AlSnSeS (Ima2) by MACE-MPA-0 (machine-learned potential) → ΔH$_f$ -0.69 eV atom⁻¹
CdHgSeS (Cc) by TPSS (remark: doubtful: it includes the strain energy of another functional's geometry) → ΔH$_f$ -0.36 eV atom⁻¹